{"compound": "Zn2LaCa", "space_group": "Fm-3m", "method": "r2SCAN meta-GGA", "mean Ca Bader volume [Å^3]": 15.1, "mean La Bader volume [Å^3]": 26.2, "mean Zn Bader volume [Å^3]": 30.2}
{"compound": "Ag6NiMg5", "space_group": "Immm", "method": "r2SCAN meta-GGA", "mean Mg Bader volume [Å^3]": 6.2, "mean Ni Bader volume [Å^3]": 14.3, "mean Ag Bader volume [Å^3]": 26.8}
{"compound": "CuPtHfMg", "space_group": "F-43m", "method": "r2SCAN meta-GGA", "mean Mg Bader volume [Å^3]": 5.4, "mean Hf Bader volume [Å^3]": 13.7, "mean Pt Bader volume [Å^3]": 28.5, "mean Cu Bader volume [Å^3]": 17.9}
{"compound": "AlYSe3", "space_group": "Pm", "method": "r2SCAN+rVV10", "mean Y Bader volume [Å^3]": 15.2, "mean Al Bader volume [Å^3]": 6.3, "mean Se Bader volume [Å^3]": 38.9}
{"compound": "BaNaP3O9", "space_group": "P2_12_12_1", "method": "r2SCAN meta-GGA", "mean Na Bader volume [Å^3]": 8.6, "mean Ba Bader volume [Å^3]": 24.3, "mean P Bader volume [Å^3]": 2.9, "mean O Bader volume [Å^3]": 16.9}
{"compound": "InZnSb", "space_group": "Pnma", "method": "r2SCAN+rVV10", "mean Zn Bader volume [Å^3]": 16.5, "mean In Bader volume [Å^3]": 25.6, "mean Sb Bader volume [Å^3]": 31.3}
{"compound": "GaRh2La", "space_group": "R-3m", "method": "r2SCAN meta-GGA", "mean La Bader volume [Å^3]": 21.5, "mean Rh Bader volume [Å^3]": 20.8, "mean Ga Bader volume [Å^3]": 15.4}
{"compound": "MnBi3S6", "space_group": "P2_1/m", "method": "r2SCAN meta-GGA", "mean Bi Bader volume [Å^3]": 23.8, "mean Mn Bader volume [Å^3]": 10.6, "mean S Bader volume [Å^3]": 27.4}
{"compound": "Sc4CuAg3", "space_group": "P4/mmm", "method": "r2SCAN meta-GGA", "mean Sc Bader volume [Å^3]": 12.0, "mean Cu Bader volume [Å^3]": 23.6, "mean Ag Bader volume [Å^3]": 27.2}
{"compound": "Sn2Pd2NbSc", "space_group": "Pmn2_1", "method": "r2SCAN meta-GGA", "mean Sc Bader volume [Å^3]": 11.7, "mean Nb Bader volume [Å^3]": 16.4, "mean Pd Bader volume [Å^3]": 23.0, "mean Sn Bader volume [Å^3]": 24.8}
{"compound": "SnPt4La6", "space_group": "Cmcm", "method": "r2SCAN meta-GGA", "mean La Bader volume [Å^3]": 24.8, "mean Pt Bader volume [Å^3]": 33.7, "mean Sn Bader volume [Å^3]": 46.1}
{"compound": "Au4PdMg2", "space_group": "I4/mmm", "method": "r2SCAN meta-GGA", "mean Mg Bader volume [Å^3]": 6.0, "mean Pd Bader volume [Å^3]": 18.9, "mean Au Bader volume [Å^3]": 24.2}